CoFe (Pm-3m) (in shear on (110) along [001], other stresses relaxed) was studied in PBEsol, where its interatomic distance of the most elongated Co-Fe neighbor pair at 17.5% applied shear strain equals 2.685 Å.